| Formula | Case | Method | Shortest W-Si distance from the solute [Å] | Shortest W-Co distance from the solute [Å] | Bader charge of the W solute [e] | Hirshfeld magnetic moment of the W solute [μB] | Voronoi volume of the W solute [Å³] |
|---|---|---|---|---|---|---|---|
| W substituting for Co at the Σ3 (112)[11̄0] symmetric tilt boundary in fluorite CoSi₂ | energetically preferred site, 1.04 nm² of boundary area per solute atom | r²SCAN | 2.46 | 3.29 | -0.10 | 0.00 | 14.9 |